At the transition-state theory on optB88-vdW//r²SCAN+rVV10 level, H2 adsorbed on a full inhibitor layer of iodoethane (bound by EtI + H* → C2H5* + HI; 4.5 per nm²) on amorphous Al$_{2}$O$_{3}$ surface with an OH density of 7.2 nm⁻² (1.11 nm² cell) (remark: r2SCAN+rVV10 missed its lab check on layers' densities and losses; one patch of a glass that a learned potential made; the slab has a lower form) shows an Arrhenius desorption activation energy of the intact molecule at 250 °C of 0.07 eV, a base-10 logarithm of the rate constant for desorption of the intact molecule in s⁻¹ at 150 °C of 12.3, a base-10 logarithm of the rate constant for desorption of the intact molecule in s⁻¹ at 250 °C of 12.5, a base-10 logarithm of the rate constant for desorption of the intact molecule in s⁻¹ at 350 °C of 12.6 and a base-10 logarithm of the rate constant for desorption of the intact molecule in s⁻¹ at 450 °C of 12.6.